DFT results

crystal	space group	method	result
CsGeH	P21/m	r2SCAN+rVV10	average net Bader charge per Cs atom 0.72 e; average net Bader charge per Ge atom -0.24 e; average net Bader charge per H atom -0.48 e
NiCrO4·H2O	C2/c	r2SCAN+U	average net Bader charge per Ni atom 1.44 e; average net Bader charge per Cr atom 2.22 e; average net Bader charge per O atom -0.99 e; average net Bader charge per H atom 0.65 e
CsK3Na2Sb2	P3m1	r2SCAN+rVV10	average net Bader charge per Cs atom 0.60 e; average net Bader charge per K atom 0.72 e; average net Bader charge per Na atom 0.75 e; average net Bader charge per Sb atom -2.13 e
Ta2NiS5	Cmcm	r2SCAN+rVV10	average net Bader charge per Ni atom 0.23 e; average net Bader charge per Ta atom 2.07 e; average net Bader charge per S atom -0.87 e
Ca2Pt4ZnAl3	P-4m2	DFT (r2SCAN)	average net Bader charge per Ca atom 1.45 e; average net Bader charge per Pt atom -2.20 e; average net Bader charge per Zn atom 0.32 e; average net Bader charge per Al atom 1.86 e
Sc2Co3Ru	P63/mmc	DFT (r2SCAN)	average net Bader charge per Sc atom 1.51 e; average net Bader charge per Co atom -0.58 e; average net Bader charge per Ru atom -1.27 e
CrTi2Se4	C2/m	DFT (r2SCAN)	average net Bader charge per Cr atom 1.15 e; average net Bader charge per Ti atom 1.55 e; average net Bader charge per Se atom -1.06 e
Tl2CdSnBr6	R3	r2SCAN+rVV10	average net Bader charge per Tl atom 0.72 e; average net Bader charge per Cd atom 1.08 e; average net Bader charge per Sn atom 1.22 e; average net Bader charge per Br atom -0.63 e
PtAuSn6	C2/m	DFT (r2SCAN)	average net Bader charge per Pt atom -1.23 e; average net Bader charge per Au atom -0.99 e; average net Bader charge per Sn atom 0.37 e
rhombohedral BiFeO3	R3c	r2SCAN+U	average net Bader charge per Bi atom 1.95 e; average net Bader charge per Fe atom 1.89 e; average net Bader charge per O atom -1.28 e
Sn5Se4S	I4/mmm	r2SCAN+rVV10	average net Bader charge per Sn atom 0.94 e; average net Bader charge per Se atom -0.91 e; average net Bader charge per S atom -1.05 e
CaSbS2I	C2/m	r2SCAN+rVV10	average net Bader charge per Ca atom 1.52 e; average net Bader charge per Sb atom 1.28 e; average net Bader charge per S atom -1.05 e; average net Bader charge per I atom -0.70 e
In2(C2O4)(SeO3)2·4H2O	P-1	r2SCAN+rVV10	average net Bader charge per In atom 2.08 e; average net Bader charge per H atom 0.64 e; average net Bader charge per C atom 1.75 e; average net Bader charge per Se atom 2.12 e; average net Bader charge per O atom -1.22 e
Ta2NbSe2S4	Cm	r2SCAN+rVV10	average net Bader charge per Ta atom 1.81 e; average net Bader charge per Nb atom 1.63 e; average net Bader charge per Se atom -0.75 e; average net Bader charge per S atom -0.94 e
NaMoCl6	P42/m	r2SCAN+U+rVV10	average net Bader charge per Na atom 0.89 e; average net Bader charge per Mo atom 2.18 e; average net Bader charge per Cl atom -0.51 e
Sr2IrB10	Pbam	DFT (r2SCAN)	average net Bader charge per Sr atom 1.48 e; average net Bader charge per Ir atom -0.49 e; average net Bader charge per B atom -0.25 e